Calculated properties

Task: estimate the an optimally tuned hybrid with spin-orbit coupling result for BiCl₄Na (P2₁2₁2, no. 18).
Answer: calculated band-gap energy 4.30 eV

Task: estimate the HSE result for Cl₃InTa (R3̄, no. 148).
Answer: calculated band-gap energy 1.03 eV

Task: estimate the DD-r2SCANH with spin-orbit coupling result for stannite-type CuGaS₄Zn₂.
Answer: calculated band-gap energy 2.91 eV

Q: What does HSE give for NiPdO2 (Pmmm)?
A: The calculated band-gap energy is 0.95 eV.

Q: What does HSE give for orthorhombic MgN₂Si (Pna2₁, no. 33)?
A: The calculated band-gap energy is 5.55 eV.
In experiments on it, the band gap is 5.6 eV (X-ray emission and absorption).

Task: estimate the DD-RSH-CAM with spin-orbit coupling result for GeSi7C8 (Pmm2).
Answer: calculated band-gap energy 2.31 eV

Task: estimate the r²SCAN result for Ga₅Ta₂Zn (P4̄m2, no. 115).
Answer: calculated band-gap energy 0.00 eV

Q: What does DD-RSH-CAM with spin-orbit coupling give for HfO₄Sn (Pmn2₁, no. 31)?
A: The calculated band-gap energy is 5.35 eV.

Task: estimate the r²SCAN result for Ga₃Pt₅ (Cmmm, no. 65).
Answer: calculated band-gap energy 0.00 eV

Task: estimate the r²SCAN result for stannite Cu₂GeSe₄Zn (I4̄2m, no. 121).
Answer: calculated band-gap energy 0.09 eV
Experimentally, Cu2GeSe4Zn (tetragonal) has a band gap of 1.63 eV.

Q: What does r2SCAN+rVV10 give for SSn (P4̄3m, no. 215)?
A: The calculated band-gap energy is 0.74 eV.
Experimentally, SSn (orthorhombic, Pnma) has a band gap of 1.08 eV.

Q: What does DD-r2SCANH with spin-orbit coupling give for 3R-S₂W (R3m, no. 160)?
A: The calculated band-gap energy is 1.49 eV.
In experiments on it, the optical gap is 2.07 eV (3R).